Calculated properties

With DFT-r2SCAN, we obtain for Si substituting for Al in cubic aluminum antimonide [No. 216] (defect charge of +1) a Si displacement from the ideal lattice site of 0.01 angstrom.

Calculations on Si substituting for P in cubic aluminum phosphide (defect charge of -1) with DFT-r2SCAN yield a Si displacement from the ideal lattice site of 0.00 angstrom.

With DFT-r2SCAN, we obtain for Si substituting for N in 2H-aluminum nitride (defect charge of -1) a Si displacement from the ideal lattice site of 0.00 angstrom.